Computed values

Crystal; Space group; Theory; Unscreened plasma energy of free electrons [eV]; Least unscreened plasma energy over polarisations [eV]; Lowest plasmon [eV]; Plasmonic quality −ε1/ε2 at 633 nm; Sunlight absorbed by an opaque piece [%]; Daylight through a 10 nm film [%]
SrCaAu3; Cmcm; r²SCAN; 4.09; 3.73; 7.79; 0.50; 44; 45